Computed values

Crystal	Case	Method	2S+1 (ground state)
gaseous CH2I⁺	cation of: iodomethyl radical	ωB97M-V//ωB97X-D3(BJ)	1